Computed values

A Xe atom (in FXe; bonded to F, and to O of the surface) of reacted XeF2 (split into FHOXe (with OH from the slab, with no bond to the surface) and F (on Si)) on α-cristobalite SiO2(101) surface with 4.9 single silanol groups per nm² (θ = 0.61 nm⁻²) was studied in r2SCAN on r2SCAN+rVV10 geometries (remark: other products may be lower; less sure, as electrons probably drifted into a level that the hole pulls down), where its Bader charge of Xe (with the core hole, counting its charge) equals 1.53 e and its adsorbate's gain of Bader electrons with the core hole (which overstates the charge transfer) equals 0.38.